[r²SCAN+D3(BJ)-ATM] Ti3B2O (Immm): volume per atom = 10.7 Å3/atom
[DFT (PBEsol)] HfNi4S4 (I-42m), -0.5% biaxial strain in the (110) plane: calculated energy band gap = 0.00 eV